First-principles data

Crystal  Case  Method  Remark  Result
HfO₂/SiO₂/Si(110)  Hf atom (bonded to 6 O at 1.94 to 2.70 Å; 2.3 Å from the defect's centre; 1.4 Å into the amorphous HfO2 from the SiO2/HfO2 interface nearest the channel's upper face) at an O vacancy (charge +2; 0.6 Å into the amorphous SiO2 from the SiO2/HfO2 interface nearest the channel's upper face) in a stack  HSE06 ΔSCF  atoms' shifts narrowly missed their lab check; one small model of the interface; includes a wider rearrangement of the stack; without the defect, a final state kept from drawing electrons into an empty level; a final state kept from drawing electrons into an empty level; the frozen core made Hf's shifts 21% too large in test molecules  XPS binding-energy shift of Hf 4f from the same atom's defect-free value 0.69 eV
monoclinic HfO2(001) on amorphous SiO2  Hf atom (bonded to 5 O at 1.97 to 2.29 Å; 1.9 Å from the defect's centre; 1.1 Å into the monoclinic HfO2 from the interface) at an O vacancy (charge +1; spin moment 1 μB; 0.7 Å into the monoclinic HfO2 from the interface) in a stack  PBEsol ΔSCF on HSE06 geometries  atoms' shifts narrowly missed their lab check; one small model of the interface; the mean of any spin-split line; the frozen core made Hf's shifts 21% too large in test molecules  XPS binding-energy shift of Hf 4f from the same atom's defect-free value 0.33 eV
monoclinic HfO2(010) between W(110) electrodes with 5.6 more O per nm²  Hf atom (bonded to 6 O at 2.01 to 2.74 Å and 1 W at 3.22 Å; 2.0 Å from the defect's centre; 2.6 Å into the monoclinic HfO2(010) from the electrode's outer plane) at an O vacancy (1.9 Å into the monoclinic HfO2(010) from the electrode's outer plane) in a stack  LAK ΔSCF on r2SCAN geometries  atoms' shifts narrowly missed their lab check; one small model of the interface; a final state screened by an electron from the metal, up to 1 eV under the poorly screened one; the shift's zero is unsure by a few tenths of an eV; the frozen core made Hf's shifts 21% too large in test molecules  Hf 4f XPS chemical shift relative to the average binding energy 3–5.5 Å from the metal electrode in defect-free monoclinic HfO₂(010) -0.86 eV
Mo(110)/monoclinic HfO₂(010)/Mo(110) with an excess of 5.6 O atoms nm⁻²  Hf atom (bonded to 5 O at 1.99 to 2.41 Å and 1 Mo at 3.44 Å; 2.0 Å from the defect's centre; 2.6 Å into the monoclinic HfO2(010) from the electrode's outer plane) at an O vacancy (1.7 Å into the monoclinic HfO2(010) from the electrode's outer plane) in a stack  PBEsol ΔSCF on r2SCAN geometries  atoms' shifts narrowly missed their lab check; one small model of the interface; without the defect, a final state screened by an electron from the metal, up to 1 eV under the poorly screened one; a final state screened by an electron from the metal, up to 1 eV under the poorly screened one; the frozen core made Hf's shifts 21% too large in test molecules  XPS binding-energy shift of Hf 4f from the same atom's defect-free value -0.10 eV; Hf 4f core-level shift in the initial-state approximation, with respect to the same atom in the absence of the defect 0.09 eV; final-state contribution to the Hf 4f core-level shift relative to the same atom without the defect -0.19 eV
orthorhombic Hf0.5Zr0.5O2(100) on amorphous SiO2  Hf atom (bonded to 6 O at 1.99 to 2.31 Å; 5.5 Å from the defect's centre; 1.4 Å into the orthorhombic Hf0.5Zr0.5O2 from the interface) at an O vacancy with added 2 H (charge +4; 0.4 Å into the amorphous SiO2 from the interface) in a stack  PBEsol ΔSCF on HSE06 geometries  atoms' shifts narrowly missed their lab check; one small model of the interface; the alloy is an ordered stand-in; the passivant doesn't stay bonded at the defect; the frozen core made Hf's shifts 21% too large in test molecules  hafnium 4f binding-energy shift relative to the mean line inside defect-free orthorhombic Hf₀.₅Zr₀.₅O₂ 0.78 eV; initial-state contribution to the Hf 4f core-level shift, referenced to the mean line in defect-free orthorhombic Hf₀.₅Zr₀.₅O₂ 0.65 eV; final-state contribution to the Hf 4f core-level shift relative to the average line inside defect-free orthorhombic Hf₀.₅Zr₀.₅O₂ 0.13 eV
HfO₂/SiO₂ gate stack on Si₀.₇₅Ge₀.₂₅(001) biaxially strained to Si  Hf atom (bonded to 7 O at 2.07 to 2.30 Å; 4.0 Å into the amorphous HfO2 from the SiO2/HfO2 interface nearest the channel's upper face) in a stack  r2SCAN ΔSCF on HSE06 geometries  atoms' shifts narrowly missed their lab check; one small model of the interface; the alloy is an ordered stand-in; a final state kept from drawing electrons into an empty level; the frozen core made Hf's shifts 21% too large in test molecules  hafnium 4f binding energy minus its average over the interior of the amorphous HfO₂ layer 0.07 eV
a-HfO₂ on a-Al₂O₃  Hf atom (bonded to 7 O at 1.99 to 2.50 Å; 2.9 Å from the defect's centre; 1.0 Å into the amorphous HfO2 from the interface) at interstitial H (charge +1; 0.6 Å into the amorphous HfO2 from the interface) in a stack  HSE06 ΔSCF  atoms' shifts narrowly missed their lab check; one small model of the interface; includes a wider rearrangement of the stack; the frozen core made Hf's shifts 21% too large in test molecules  Hf 4f chemical shift from the average binding energy in the bulk-like region of the amorphous HfO₂ in the absence of the defect 0.68 eV
HfO₂/Si(001)  Hf atom (bonded to 7 O at 2.04 to 2.36 Å; 3.1 Å from the defect's centre; 3.0 Å into the amorphous HfO2 from the interface) at an O vacancy with added 2 H (charge 0; at the interface) in a stack  PBEsol ΔSCF on HSE06 geometries  atoms' shifts narrowly missed their lab check; one small model of the interface; the frozen core made Hf's shifts 21% too large in test molecules  XPS binding-energy shift of Hf 4f from the same atom's defect-free value -0.11 eV; Hf 4f core-level shift in the initial-state approximation, with respect to the same atom in the absence of the defect -0.11 eV; final-state contribution to the Hf 4f core-level shift relative to the same atom without the defect 0.00 eV